Calculated properties

| compound | symmetry | system | theory | calculated band gap [eV] |
|---|---|---|---|---|
| tetragonal La2Au2Ga intermetallic | P4/mbm | (100) slab, 15.7 Å thick layer | LDA | 0.00 |